With HSE06 on r2SCAN geometries, we obtain for an O atom (neighbours Ga at 1.87 Å (which has 4 O), In at 2.14 Å (5 O), In at 2.20 Å (4 O); 3.39 Å from the defect) at an O vacancy holding one H (charge 0; as H on metal; the missing O was bonded to 1 In, 1 Ga and 1 Zn; nearest metals Zn at 1.7 Å, Ga at 1.9 Å, In at 2.8 Å, Ga at 3.2 Å and Zn at 3.7 Å) in a-InGaZnO4 at a low density of 4.75 g/cm³ (remark: not checked against measurements; a learned potential made the glass; it may ionize in a larger cell; this form is never the stable one in HSE06) an isotropic ¹⁷O hyperfine coupling of -91.0 MHz, a principal ¹⁷O hyperfine value (smallest in size) of -84.0 MHz, a principal ¹⁷O hyperfine value (middle in size) of -85.0 MHz and a principal ¹⁷O hyperfine value (largest in size) of -105 MHz.